- Al in Fm-3m, Bi on Al's site at the coherent twin boundary on (111): r2SCAN (VASP) (remark: this method missed its lab check) change in fault energy per 1% of sites, estimated for a dilute random solid solution -4.7 mJ/m²